ZnInPS (R3m); r²SCAN+rVV10; volume: 22.7 Å³/atom
SrCaPbZr3O9 (Pnma); HSE06 hybrid DFT; computed band gap: 4.46 eV